Simulation summary

A neutral Zn vacancy (8-fold site) in Y3Zn9Al2 (C2/m) (28-atom cell, from the pure elements) was studied in PET-MAD-S 1.6 (machine-learned potential), where its ΔE_f equals 1.57 eV.

Within DFT-PBEsol, a neutral Ca vacancy (V_{Ca}) (next to 5 Al and 2 Si) in Al3Ca4Si (Pmm2) (32-atom cell, from the pure elements) is found to have a ΔE_f of 2.52 eV.

A neutral Pb vacancy (V_{Pb}) (next to 3 S and 3 Se) in Pb3Mg2S4Se (C2/m) (30-atom cell, from the pure elements) was studied in PBEsol+D3(BJ) (remark: doubtful: it includes the strain energy of another functional's geometry), where its ΔE_f equals 2.39 eV.

A neutral K vacancy in KMnCl3 (P21/m) (30-atom cell, from the pure elements) was studied in DFT (r2SCAN) (remark: not the ground state), where its ΔE_f equals 4.64 eV.